Computed values

Task: estimate the optB88-vdW//rev-vdW-DF2 result for Al(CH3CH(CH2)CH3)2Cp adsorbed on Al/Ru-terminated RuAl(110) (remark: the same calculation in rev-vdW-DF2 missed its lab check on binding energies; an adsorbate's ring lies on the surface, and has nearly left its metal).
Answer: Gibbs adsorption energy within the harmonic approximation at 200 °C and 10 Pa -1.65 eV, Gibbs adsorption energy within the harmonic approximation at 300 °C and 10 Pa -1.29 eV and Gibbs adsorption energy within the harmonic approximation at 400 °C and 10 Pa -0.94 eV

Task: estimate the rev-vdW-DF2 result for HiPr-amd adsorbed on Al-terminated Ni2Al3(10-11) (HiPr-amd: N,N'-diisopropylacetamidine) (remark: this method missed its lab check on binding energies).
Answer: Gibbs adsorption energy within the harmonic approximation at 200 °C and 10 Pa -0.66 eV, Gibbs adsorption energy within the harmonic approximation at 300 °C and 10 Pa -0.32 eV and Gibbs adsorption energy within the harmonic approximation at 400 °C and 10 Pa 0.02 eV

Q: What does RPBE//rev-vdW-DF2 give for AlH$_{2}$(CH$_{3}$) on Al-terminated NiAl(100) (remark: the same calculation in rev-vdW-DF2 missed its lab check on binding energies)?
A: The Gibbs adsorption energy within the harmonic approximation at 200 °C and 10 Pa is -1.00 eV, the Gibbs adsorption energy within the harmonic approximation at 300 °C and 10 Pa is -0.74 eV and the Gibbs adsorption energy within the harmonic approximation at 400 °C and 10 Pa is -0.49 eV.